First-principles data

ωB97M-V//r²SCAN+rVV10 gives phenol adsorbed on amorphous SiO2 with 4.1 OH per nm² (molecular adsorption, coverage 0.69 nm⁻²) (remark: the same calculation in r2SCAN+rVV10 missed its lab check; one small patch, and a learned potential made the glass; the surface is metastable, as it has a lower form) an adsorption energy (negative if bound) of -1.15 eV.